Simulation summary

With revTPSS, we obtain for substitutional Re (Re_Ge) (site 1 of 2) in ST12 germanium (substitution level 1/48) a net spin moment of the cell of 0.999 μB and a largest spin moment on one atom of 0.754 μB.
With DFT-r2SCAN, we obtain for S at the As position (S_As) (site 1 of 2) in trigonal Ga₃NPAs (No. 156) (substitution level 1/8) (remark: doubtful: the moment doesn't fit the electron count, so bands are partly filled on this k-mesh) a net spin moment of the cell of 0.556 μB and a largest spin moment on one atom of 0.035 μB.
With DFT-r2SCAN, we obtain for Cu at the Al position (Cu_Al) in D019 trititanium aluminide (substitution level 1/12) (remark: doubtful: the moment doesn't fit the electron count, so bands are partly filled on this k-mesh) a net spin moment of the cell of 3.022 μB and a largest spin moment on one atom of 0.686 μB.
Calculations on a neutral Ga vacancy (site 6 of 7) in Ga7P6Sb (R3m) (42-atom cell) with r²SCAN+D3(BJ) (remark: doubtful) yield a net spin moment of the cell of 1 μB and a largest spin moment on one atom of 0.126 μB.
With TASK, we obtain for Y at the Ba position (Y_Ba) in monoclinic barium pyrovanadate (Ba₂V₂O₇) (No. 12) (25% Y substitution) a net spin moment of the cell of 1 μB and a largest spin moment on one atom of 0.319 μB.
Calculations on a neutral H interstitial in HCrO2 (Cc) (32-atom cell) with r²SCAN+rVV10 (remark: doubtful: the cell isn't fully relaxed) yield a net spin moment of the cell of 0.413 μB and a largest spin moment on one atom of 2.805 μB.
With DFT-PBEsol, we obtain for Te at the vanadium position (Te_V) in zircon-type lutetium orthovanadate (No. 141) (substitution level 1/8) a net spin moment of the cell of 1 μB and a largest spin moment on one atom of 0.156 μB.
With DFT-PBEsol, we obtain for Ta at the Gd position (Ta_Gd) in fergusonite gadolinium niobate (substitution level 1/4) (remark: doubtful) a net spin moment of the cell of 19.74 μB and a largest spin moment on one atom of 6.764 μB.